DFT results

rhombohedral Y3P2 (R-3m)
functional: LDA
remark: doubtful: it includes the strain energy of another functional's geometry
E_form: -1.29 eV per atom

monoclinic Fe2Pt3Pd2 (C2/m), parallel spins
functional: LDA
maximum local spin moment: 2.966 μB